crystal, space group, theory, remark, top zone-centre optical mode [cm-1]
InBN₂, P3m1, SevenNet-l3i5 (machine-learned potential), without LO-TO splitting, 1098